Calculated properties

crystal & system & method & remark & ⁷¹Ga quadrupole coupling C_Q (eQV_zz/h) [MHz] \\
\hline
amorphous InGaZnO$_{4}$ generated with a cooling rate of 270 K/ps & Ga atom (bonded to 4 O; 1.70 Å from the defect) at an O vacancy (charge +2; the missing O was bonded to 1 In, 1 Ga and 1 Zn; nearest metals Ga at 1.7 Å, Zn at 2.4 Å, In at 2.9 Å, Zn at 3.1 Å and In at 3.6 Å) & LAK on r²SCAN geometries & such values missed their lab check; a learned potential made the glass; the structure isn't a minimum in HSE06 & 19.2 \\